Computed values

## Al₂Cu₂SeS₃ (space group C2)
DFT-r2SCAN results
elastic stiffness constant C44: 48.4 GPa
elastic stiffness constant C55: 32.3 GPa
elastic stiffness constant C66: 50.4 GPa
elastic stiffness constant C15: -12.3 GPa
elastic stiffness constant C25: 1.3 GPa
elastic stiffness constant C35: 14.8 GPa

## AlLa₃Se₆ (space group Cmc2₁)
r2SCAN+rVV10 and r2SCAN results
elastic stiffness constant C44: 18.2 GPa
elastic stiffness constant C55: 17.6 GPa
elastic stiffness constant C66: 19.6 GPa

## tellurium disulfide (space group C2)
r2SCAN+rVV10 and r2SCAN results
elastic stiffness constant C44: 23.9 GPa
elastic stiffness constant C55: 13.6 GPa
elastic stiffness constant C66: 8.7 GPa
elastic stiffness constant C15: 2.4 GPa
elastic stiffness constant C25: -5.6 GPa
elastic stiffness constant C35: 3.3 GPa

## SnP₂S₆ (space group R3)
r2SCAN+rVV10 and r2SCAN results
elastic stiffness constant C11: 86.6 GPa
elastic stiffness constant C12: 20.3 GPa
elastic stiffness constant C13: 2.3 GPa
elastic stiffness constant C33: 31.7 GPa
elastic stiffness constant C44: 7.3 GPa
elastic stiffness constant C14: -0.4 GPa